First-principles data

* H₂ adsorbed on the Ru(0001) surface precovered with 13.8 × 10^14 H atoms/cm², A = 1.02 nm²: rev-vdW-DF2 shortest adsorbate-to-substrate H–Ru bond distance 1.72 Å, hydrogen–hydrogen bond length in the adsorbate 0.95 Å